Computed values

We ran rev-vdW-DF2//r²SCAN+rVV10 on the etch step (*O)SiF3 + CH3F(g) → *OCH3 + SiF4(g) (CH3F breaking the last Si-O back bond; once the site has reacted with 2 HF) on SiO2(101) (α-cristobalite) with 4.9 F nm⁻² (cell area 1.63 nm²) (remark: r2SCAN+rVV10 missed its lab check on barriers) and found that its energy barrier from the adsorbed state is 2.79 eV, its transition-state energy vs. reactants at infinite separation is 2.42 eV, its reverse barrier from the adsorbed products is 2.89 eV and its E_a,overall (largest rise from any state to a later one, incl. desorption) is 2.79 eV.
When the etch step H2O2(g) → H2O (near the surface, with no covalent bond to it) + O (on a further Si and a further H), with the surface's Si-H parted (the first reaction of H2O2 near the Si-H end group's bond of (*Si)3SiH) on H-terminated Si(111) with one H per top-layer Si atom (cell area 1.15 nm²) is calculated with RPBE//r²SCAN+rVV10 (remark: r2SCAN+rVV10 missed its lab check on barriers; another bond may react more easily), the energy barrier from the adsorbed state is 0.74 eV, the transition-state energy vs. reactants at infinite separation is 0.83 eV, the activation barrier in the reverse direction is 4.76 eV and the highest overall barrier between any state and a later state on the energy profile is 0.83 eV.